Calculated properties

formula; system; functional; remark; result
step with initial state cyclo[CCCH2CH2CCCHCH]* and final state CCH2CH2CCCHCHC* on Ru (0001); -; rev-vdW-DF2; not checked against measurements; ΔE of reaction with adsorbates at infinite separation -0.84 eV
amorphous HfO2 with 6.7 OH per nm²; reaction O-H* + IMe → O* and (IMe·H)* (IMe = 1,3-dimethylimidazol-2-ylidene), 1.19 nm² cell; optB88-vdW//r²SCAN+rVV10; "not checked against measurements; one patch of a glass that a learned potential made"; adsorbed-product state energy with respect to the isolated reactants (with annealing of the surface) -1.63 eV
the reaction CH3CH* → CH3C* + H* on Si-terminated C54-TiSi2(111); -; optB88-vdW//rev-vdW-DF2; not checked against measurements; ΔE of reaction with adsorbates at infinite separation 0.14 eV
hydroxylated wurtzite ZnO(0001) with 5.6 bridging OH/nm²; reaction OH* + MeSO3H → O3SMe* + H2O (surface group's replacement), 1.08 nm² cell; rev-vdW-DF2//r²SCAN+rVV10; "not checked against measurements; the polar slab has an unscreened field; the product isn't quite the equation's"; "net reaction energy including product desorption, from separated reactants to separated products -1.44 eV; energy of the adsorbed products relative to the separated reactants, before desorption -2.58 eV; energy cost of desorbing the gaseous product from the surface 1.14 eV"